Computed values

ordered Mg0.5Zn0.5As2 (F222) was studied in r²SCAN, where its average volume per atom equals 22.7 Å3/atom.

Within r²SCAN, S9V5 (Cm) is found to have an E_form of -1.08 eV atom⁻¹.

Within r²SCAN, westerveldite (iron arsenide) is found to have a modulus of rigidity of 87 GPa and a Young's modulus (Y) of 200 GPa.

Within r²SCAN+U, FeIn2SnO6 (Ibca) is found to have an average volume per atom of 12.5 Å3/atom.

yttrium oxytelluride (P-3m1) was studied in r²SCAN, where its ε∞ (r2SCAN) equals 5.95.

The (10-10) surface of CuO4Tc (P3121) was studied in r²SCAN+U+rVV10 (remark: perhaps lowered by a distortion), where its surface energy σ equals 0.36 J m-2.

Fe3Si2Ti (P-3m1) was studied in r²SCAN, where its magnetic moment per atom equals 0.00 μ_B/atom.

Within HSE06, pyrochlore lanthanum dititanate (Fd-3m) is found to have a magnetic moment per atom of 0.00 μ_B/atom.